Compound, Space group, Method, Remark, net spin moment [μB per atom]
RbPdAuCl₄, P1̄, DFT-r2SCAN, -, 0.0
NbSCl, R3m, DFT-r2SCAN, -, 0.0
MgFe₂F₇, P1̄, r2SCAN+U, -, 0.4
MnIn₂Cl₄, I4/mmm, r2SCAN+U+rVV10, -, 0.0
Tl₄TeO₅, P1̄, r2SCAN+rVV10, -, 0.0
AsTe₂, C2/m, r2SCAN+rVV10, -, 0.0
EuMgAsF, P4/nmm, DFT-r2SCAN, the magnetic order is undecided, 1.8
CsYF₄, Fmmm, DFT-r2SCAN, -, 0.0
Cs₃NiO₂(O₂)₂, C2/c, r2SCAN+U, the magnetic order is undecided, 0.3
LaTaON₂ (lanthanum tantalum oxynitride), Fmmm, DFT-HSE06, -, 0.0
CsNi₂Se₂, I4/mmm, r2SCAN+rVV10, the magnetic order is undecided, 0.5
CaCu4P2, R-3m, DFT-HSE06, -, 0.0